DFT results

compound, symmetry, functional, bulk modulus [GPa]
Mg₃InB₄, P-6m2, r²SCAN, 105